Si dangling bond (backed by three C) with B in place of the Si near the interface of SiO2 on the polar faces of 4H-SiC (model 3), 0.7 Å into the 4H-SiC from interface 1, the Si face, (0001), of 4H-SiC against SiO2 | HISS (remark: one site in one model; shallow levels aren't counted) | stable charge with the Fermi level at the VBM of 4H-SiC: 0.00 e | stable charge with the Fermi level at the CBM of 4H-SiC: -1 e